compound	space group	case	theory	remark	result
manganese aluminum	No. 123	Al-site Sb, 1 in 16	HSE06	doubtful	net spin magnetization integrated over the cell 52.44 Bohr magnetons
hexagonal Fe3Sn	-	Fe-site Cd, 1 in 18	r2SCAN+rVV10	-	substitutional energy 1.23 eV
YSc2GaC	No. 123	-	LDA	-	calculated electronic band gap 0.00 eV
GeSiCSn	No. 8	-	r2SCAN	-	lattice parameter along the a axis 18.71 Å; lattice parameter b 3.757 Å; c 6.474 Å